{"formula": "Sr2NiPd3Ga4", "sg": "P-4m2", "xc": "r2SCAN", "interband ε2 (3 eV)": 4.9, "interband ε2 (5 eV)": 4.2}
{"formula": "CsCrP2Se2S5", "sg": "C2", "xc": "r2SCAN+rVV10", "Neel temperature [K]": 6.2, "mean field temperature [K]": 18, "Curie Weiss temperature [K]": -25, "magnon bandwidth [meV]": 3.8, "fastest magnon speed [km/s]": 2.8}